First-principles data

r²SCAN+rVV10 gives C<sub>9</sub>H<sub>9</sub>N<sub>3</sub>O<sub>2</sub> (P-1) a 2p-projected electron count per C site in the occupied bands of 2.8, a normalized first moment of the occupied C 2p projected density of states about the VBM of -5.22 eV, a 1s-projected electron count per H site in the occupied bands of 0.6, a normalized first moment of the occupied H 1s projected density of states about the VBM of -5.66 eV, a 2p-projected electron count per O site in the occupied bands of 4.4 and a normalized first moment of the occupied O 2p projected density of states about the VBM of -4.10 eV.
r2SCAN predicts that Na<sub>3</sub>PaTi<sub>2</sub>S<sub>6</sub> (C2/m) has a 6d-projected electron count per Pa site in the occupied bands of 2.7, a 5f-projected electron count per Pa site in the occupied bands of 1.7, a normalized first moment of the occupied Pa 5f projected density of states about the VBM of -2.01 eV, a 3d-projected electron count per Ti site in the occupied bands of 2.7, a normalized first moment of the occupied Ti 3d projected density of states about the VBM of -2.00 eV and a 3p-projected electron count per S site in the occupied bands of 4.8.
r²SCAN+rVV10 gives SrPdPtBi2 (P21/m) a 6p-projected electron count per Bi site in the occupied bands of 3.5 and an occupied Bi 6p band centre relative to E<sub>F</sub> of -3.31 eV.
r2SCAN gives BaScIn (P4/nmm) a 5p-projected electron count per In site in the occupied bands of 3.4 and an occupied In 5p band centre relative to E<sub>F</sub> of -0.92 eV.
r2SCAN predicts that Ca<sub>4</sub>Au<sub>5</sub>Si<sub>3</sub> (Cm) has a 5d-projected electron count per Au site in the occupied bands of 9.7, an occupied Au 5d band centre relative to E<sub>F</sub> of -5.04 eV, a 3p-projected electron count per Si site in the occupied bands of 3.6 and an occupied Si 3p band centre relative to E<sub>F</sub> of -3.14 eV.
r2SCAN predicts that MnPt<sub>5</sub>Si (P4/mmm) has a 3d-projected electron count per Mn site in the occupied bands of 5.5, an occupied Mn 3d band centre relative to E<sub>F</sub> of -2.85 eV, a 5d-projected electron count per Pt site in the occupied bands of 9.0, an occupied Pt 5d band centre relative to E<sub>F</sub> of -3.38 eV, a 3p-projected electron count per Si site in the occupied bands of 2.8 and an occupied Si 3p band centre relative to E<sub>F</sub> of -5.12 eV.
r²SCAN+rVV10 gives Cs<sub>2</sub>Ge<sub>3</sub>Br<sub>8</sub> (C2/m) a 5p-projected electron count per Cs site in the occupied bands of 6.0, a normalized first moment of the occupied Cs 5p projected density of states about the VBM of -7.49 eV, a 4s-projected electron count per Ge site in the occupied bands of 2.0, a normalized first moment of the occupied Ge 4s projected density of states about the VBM of -5.94 eV, a 4p-projected electron count per Ge site in the occupied bands of 1.6 and a 4p-projected electron count per Br site in the occupied bands of 5.4.
r2SCAN gives Ac<sub>2</sub>AuP<sub>2</sub>O (C2/m) a 6d-projected electron count per Ac site in the occupied bands of 1.6, a normalized first moment of the occupied Ac 6d projected density of states about the VBM of -3.80 eV, a 5f-projected electron count per Ac site in the occupied bands of 0.5, a normalized first moment of the occupied Ac 5f projected density of states about the VBM of -3.56 eV, a 5d-projected electron count per Au site in the occupied bands of 9.5 and a normalized first moment of the occupied Au 5d projected density of states about the VBM of -5.38 eV.
r²SCAN+rVV10 gives C<sub>30</sub>H<sub>28</sub>N<sub>2</sub>S<sub>16</sub> (P-1) a 3p-projected electron count per S site in the occupied bands of 3.8 and a normalized first moment of the occupied S 3p projected density of states about the VBM of -4.53 eV.
r2SCAN predicts that LaPd6Si6 (Ibam) has a 3p-projected electron count per Si site in the occupied bands of 2.8 and an occupied Si 3p band centre relative to E<sub>F</sub> of -4.42 eV.
r2SCAN predicts that NiRhPdGa (F-43m) has a 3d-projected electron count per Ni site in the occupied bands of 8.7, an occupied Ni 3d band centre relative to E<sub>F</sub> of -1.78 eV, a 4d-projected electron count per Rh site in the occupied bands of 8.5, an occupied Rh 4d band centre relative to E<sub>F</sub> of -2.60 eV, a 4d-projected electron count per Pd site in the occupied bands of 9.3 and an occupied Pd 4d band centre relative to E<sub>F</sub> of -3.59 eV.
r2SCAN gives Zr<sub>2</sub>VRu<sub>5</sub>B<sub>2</sub> (P4/mbm) a 2p-projected electron count per B site in the occupied bands of 2.4 and an occupied B 2p band centre relative to E<sub>F</sub> of -4.07 eV.
r2SCAN predicts that ScNiPt<sub>4</sub>Ga<sub>2</sub> (P4/mmm) has a 3d-projected electron count per Sc site in the occupied bands of 1.9, an occupied Sc 3d band centre relative to E<sub>F</sub> of -3.85 eV, a 3d-projected electron count per Ni site in the occupied bands of 8.9, an occupied Ni 3d band centre relative to E<sub>F</sub> of -1.65 eV, a 5d-projected electron count per Pt site in the occupied bands of 9.0 and an occupied Pt 5d band centre relative to E<sub>F</sub> of -4.21 eV.
r²SCAN+rVV10 gives Pb<sub>4</sub>(CO<sub>3</sub>)Cl<sub>6</sub>·H<sub>2</sub>O (P2<sub>1</sub>/m) a 6s-projected electron count per Pb site in the occupied bands of 2.0, a normalized first moment of the occupied Pb 6s projected density of states about the VBM of -5.51 eV, a 6p-projected electron count per Pb site in the occupied bands of 0.9, a normalized first moment of the occupied Pb 6p projected density of states about the VBM of -2.66 eV, a 1s-projected electron count per H site in the occupied bands of 0.4 and a normalized first moment of the occupied H 1s projected density of states about the VBM of -7.34 eV.
r2SCAN predicts that Y12Cu6Bi (Im-3) has a 4d-projected electron count per Y site in the occupied bands of 2.1, an occupied Y 4d band centre relative to E<sub>F</sub> of -1.58 eV, a 3d-projected electron count per Cu site in the occupied bands of 9.7, an occupied Cu 3d band centre relative to E<sub>F</sub> of -3.59 eV, a 6s-projected electron count per Bi site in the occupied bands of 1.7 and an occupied Bi 6s band centre relative to E<sub>F</sub> of -11.54 eV.
r²SCAN+U gives Mn<sub>3</sub>Fe(PO<sub>4</sub>)<sub>4</sub> (Cm) a 2p-projected electron count per O site in the occupied bands of 5.0 and a normalized first moment of the occupied O 2p projected density of states about the VBM of -3.39 eV.
r2SCAN gives Na<sub>3</sub>PtH<sub>4</sub> (Cmcm) a 5d-projected electron count per Pt site in the occupied bands of 9.1, an occupied Pt 5d band centre relative to E<sub>F</sub> of -4.56 eV, a 1s-projected electron count per H site in the occupied bands of 1.3 and an occupied H 1s band centre relative to E<sub>F</sub> of -5.94 eV.
r2SCAN predicts that Ba<sub>2</sub>In<sub>4</sub>Ga<sub>3</sub>Ge (P-4m2) has a 4s-projected electron count per Ga site in the occupied bands of 1.2, an occupied Ga 4s band centre relative to E<sub>F</sub> of -6.33 eV, a 4p-projected electron count per Ga site in the occupied bands of 2.4, an occupied Ga 4p band centre relative to E<sub>F</sub> of -2.84 eV, a 4s-projected electron count per Ge site in the occupied bands of 1.5 and an occupied Ge 4s band centre relative to E<sub>F</sub> of -8.14 eV.
r2SCAN predicts that Hf<sub>2</sub>NbIn (P4/mmm) has a 5d-projected electron count per Hf site in the occupied bands of 3.0, an occupied Hf 5d band centre relative to E<sub>F</sub> of -1.50 eV, a 4d-projected electron count per Nb site in the occupied bands of 4.4, an occupied Nb 4d band centre relative to E<sub>F</sub> of -1.26 eV, a 5s-projected electron count per In site in the occupied bands of 1.1 and an occupied In 5s band centre relative to E<sub>F</sub> of -6.03 eV.
r²SCAN+rVV10 predicts that ordered CsTe<sub>0.5</sub>S<sub>0.5</sub> (Pnma) has a 5p-projected electron count per Cs site in the occupied bands of 6.0, a normalized first moment of the occupied Cs 5p projected density of states about the VBM of -8.58 eV, a 5s-projected electron count per Te site in the occupied bands of 1.9, a normalized first moment of the occupied Te 5s projected density of states about the VBM of -9.84 eV, a 5p-projected electron count per Te site in the occupied bands of 4.6 and a normalized first moment of the occupied Te 5p projected density of states about the VBM of -1.37 eV.
r2SCAN predicts that Fe<sub>2</sub>Pt (C2/m) has a 3d-projected electron count per Fe site in the occupied bands of 6.6, an occupied Fe 3d band centre relative to E<sub>F</sub> of -3.05 eV, a 5d-projected electron count per Pt site in the occupied bands of 9.1 and an occupied Pt 5d band centre relative to E<sub>F</sub> of -3.89 eV.
r2SCAN gives Sr<sub>2</sub>Rh<sub>4</sub>ZnGe<sub>3</sub> (P-4m2) a 4d-projected electron count per Rh site in the occupied bands of 8.6, an occupied Rh 4d band centre relative to E<sub>F</sub> of -2.62 eV, a 3d-projected electron count per Zn site in the occupied bands of 10, an occupied Zn 3d band centre relative to E<sub>F</sub> of -7.32 eV, a 4s-projected electron count per Ge site in the occupied bands of 1.5 and an occupied Ge 4s band centre relative to E<sub>F</sub> of -9.20 eV.
r2SCAN predicts that CaPt<sub>2</sub>InGe (P4/nmm) has a 5d-projected electron count per Pt site in the occupied bands of 9.1, an occupied Pt 5d band centre relative to E<sub>F</sub> of -3.61 eV, a 5s-projected electron count per In site in the occupied bands of 1.2, an occupied In 5s band centre relative to E<sub>F</sub> of -6.07 eV, a 5p-projected electron count per In site in the occupied bands of 2.2 and an occupied In 5p band centre relative to E<sub>F</sub> of -3.55 eV.
r2SCAN predicts that IrCuZn (C2/m) has a 5d-projected electron count per Ir site in the occupied bands of 8.3, an occupied Ir 5d band centre relative to E<sub>F</sub> of -3.07 eV, a 3d-projected electron count per Cu site in the occupied bands of 9.7, an occupied Cu 3d band centre relative to E<sub>F</sub> of -3.17 eV, a 3d-projected electron count per Zn site in the occupied bands of 10 and an occupied Zn 3d band centre relative to E<sub>F</sub> of -7.58 eV.